First-principles data

amorphous SiO₂ bearing 4.1 silicon-bound CH₃ groups per square nanometer, Cl atom (bonded to C of the surface) of reacted Cl2 (split into CH3Cl (with CH3 from the slab, with no bond to the surface) and Cl (on Si)), surface coverage 0.69 nm⁻²; r²SCAN+rVV10 (remark: one small patch, and a learned potential made the glass; other products may be lower); bond length Cl-C (to the surface) 1.79 Å; height above the adsorbate-free surface's top heavy atom -0.6 Å